DFT results

At the r2SCAN meta-GGA level, CuZn2AlS4 (I-42m, No. 121) shows a formation energy of -0.98 eV atom⁻¹. At the r2SCAN meta-GGA level, Mg2Si2SbP3 (C2, No. 5) shows a formation energy of -0.39 eV atom⁻¹. According to r2SCAN meta-GGA, ZnBe2Te3 (Cc) has a formation energy of -0.49 eV atom⁻¹. At the r2SCAN meta-GGA level, Li2BaMg10 (Fmmm, No. 69) shows a formation energy of -0.04 eV atom⁻¹. According to r2SCAN meta-GGA, TaVO4 (I4_1md, No. 109) has a formation energy of -2.96 eV atom⁻¹. According to r2SCAN meta-GGA, BaBiSb (P2_1/m, No. 11) has a formation energy of -0.85 eV atom⁻¹. According to r2SCAN meta-GGA, Ca2Mg2As2O (C2/m, No. 12) has a formation energy of -1.59 eV atom⁻¹. According to r²SCAN+rVV10, Ag2HgSiTe3S (Cm, No. 8) has a formation energy of -0.17 eV atom⁻¹. According to GGA-PBEsol, RuSb (Pnma) has a formation energy of -0.12 eV atom⁻¹. According to r²SCAN+rVV10, BaSrMgAs2 (Cmc21) has a formation energy of -1.30 eV atom⁻¹. According to r2SCAN meta-GGA, ZrTi2Fe9 (R-3m, No. 166) has a formation energy of -0.14 eV atom⁻¹. According to r²SCANh, InAl7N8 (Cm, No. 8) has a formation energy of -1.42 eV atom⁻¹.